Calculated properties

## SrZrP2 (space group R-3m)
r2SCAN+rVV10, from the optical spectrum results
plasma energy of the free electrons: 1.87 eV

## Mg₅InGa (space group Ima2)
r2SCAN, from the optical spectrum results
plasma energy of the free electrons: 5.11 eV

## Pd₂Te₄Se₃ (space group R3)
r2SCAN+rVV10, from the optical spectrum results
plasma energy of the free electrons: 4.31 eV

## HfIrSn₄ (space group P4/nbm), wavelength: 633, thickness: 10
PBEsol, from the optical spectrum results
plasma energy of the free electrons: 3.56 eV